With CCSD(T)//PBE0-D3(BJ), we obtain for the gas-phase reaction BH2N(CH3)2 → BN(CH3)2 + H2 (remark: not checked against measurements) a 298 K enthalpy of reaction of 297.6 kJ mol⁻¹.